DFT results

Task: estimate the r2SCAN result for BiZnVO5 (P2_1/c).
Answer: single-crystal elastic constant C44 32.5 GPa, single-crystal elastic constant C55 43.0 GPa, single-crystal elastic constant C66 27.3 GPa, single-crystal elastic constant C15 5.6 GPa, single-crystal elastic constant C25 -8.3 GPa and single-crystal elastic constant C35 -12.7 GPa

Task: estimate the r2SCAN result for MnCo4Ge6 (I-42m).
Answer: single-crystal elastic constant C11 264 GPa, single-crystal elastic constant C12 78.5 GPa, single-crystal elastic constant C13 90.3 GPa, single-crystal elastic constant C33 267 GPa, single-crystal elastic constant C44 85.0 GPa and single-crystal elastic constant C66 36.4 GPa

Task: estimate the r2SCAN result for BiO2 (C2/c).
Answer: single-crystal elastic constant C46 -14.5 GPa

Q: What does r2SCAN give for MoCrB2 (I-4m2)?
A: The single-crystal elastic constant C11 is 512 GPa, the single-crystal elastic constant C12 is 130 GPa, the single-crystal elastic constant C13 is 155 GPa, the single-crystal elastic constant C33 is 570 GPa, the single-crystal elastic constant C44 is 228 GPa and the single-crystal elastic constant C66 is 261 GPa.

Q: What does r2SCAN+U give for elpasolite-type K2LiFeF6 (Fm-3m)?
A: The single-crystal elastic constant C11 is 82.7 GPa, the single-crystal elastic constant C12 is 41.0 GPa and the single-crystal elastic constant C44 is 39.2 GPa.

Q: What does r2SCAN+rVV10 give for Co(C10H8N2)(C2O4) (C2)?
A: The single-crystal elastic constant C46 is 0.0 GPa.

Q: What does r2SCAN give for Ca3LaAu4 (Im-3m)?
A: The single-crystal elastic constant C11 is 91.7 GPa, the single-crystal elastic constant C12 is 46.5 GPa and the single-crystal elastic constant C44 is 23.1 GPa.

Task: estimate the r2SCAN+rVV10 result for C12H14N6O (Cc).
Answer: single-crystal elastic constant C44 3.6 GPa, single-crystal elastic constant C55 3.6 GPa, single-crystal elastic constant C66 2.8 GPa, single-crystal elastic constant C15 2.2 GPa, single-crystal elastic constant C25 0.0 GPa and single-crystal elastic constant C35 -0.1 GPa

Task: estimate the r2SCAN result for Mn16SiC4 (C2/m).
Answer: single-crystal elastic constant C11 174 GPa, single-crystal elastic constant C12 61.8 GPa, single-crystal elastic constant C13 66.6 GPa, single-crystal elastic constant C22 198 GPa, single-crystal elastic constant C23 41.2 GPa and single-crystal elastic constant C33 290 GPa

Q: What does r2SCAN+U give for SrAg3Ni4O12 (Im-3)?
A: The single-crystal elastic constant C11 is 284 GPa, the single-crystal elastic constant C12 is 118 GPa and the single-crystal elastic constant C44 is 90.6 GPa.

Task: estimate the r2SCAN+rVV10 result for C14H11BrO2S (P2_1).
Answer: single-crystal elastic constant C44 7.2 GPa, single-crystal elastic constant C55 2.4 GPa, single-crystal elastic constant C66 6.8 GPa, single-crystal elastic constant C15 0.1 GPa, single-crystal elastic constant C25 0.3 GPa and single-crystal elastic constant C35 2.0 GPa

Q: What does r2SCAN+U give for VSbF5 (C2/c)?
A: The single-crystal elastic constant C44 is 17.4 GPa, the single-crystal elastic constant C55 is 40.3 GPa, the single-crystal elastic constant C66 is 2.3 GPa, the single-crystal elastic constant C15 is 31.0 GPa, the single-crystal elastic constant C25 is -11.0 GPa and the single-crystal elastic constant C35 is -10.4 GPa.

Q: What does r2SCAN give for Gd3Cu4Sn4 (Immm)?
A: The single-crystal elastic constant C11 is 164 GPa, the single-crystal elastic constant C12 is 61.4 GPa, the single-crystal elastic constant C13 is 47.0 GPa, the single-crystal elastic constant C22 is 147 GPa, the single-crystal elastic constant C23 is 45.0 GPa and the single-crystal elastic constant C33 is 166 GPa.

Task: estimate the r2SCAN result for P2Se2O9 (Cc).
Answer: single-crystal elastic constant C44 41.9 GPa, single-crystal elastic constant C55 36.5 GPa, single-crystal elastic constant C66 55.0 GPa, single-crystal elastic constant C15 -11.4 GPa, single-crystal elastic constant C25 2.8 GPa and single-crystal elastic constant C35 0.1 GPa

Task: estimate the r2SCAN result for Y4GeAs2S (P2/m).
Answer: single-crystal elastic constant C11 150 GPa, single-crystal elastic constant C12 41.8 GPa, single-crystal elastic constant C13 49.7 GPa, single-crystal elastic constant C22 141 GPa, single-crystal elastic constant C23 53.6 GPa and single-crystal elastic constant C33 135 GPa

Q: What does r2SCAN give for ZnTiF6 (Fm-3m)?
A: The single-crystal elastic constant C11 is 203 GPa, the single-crystal elastic constant C12 is 42.3 GPa and the single-crystal elastic constant C44 is 21.0 GPa.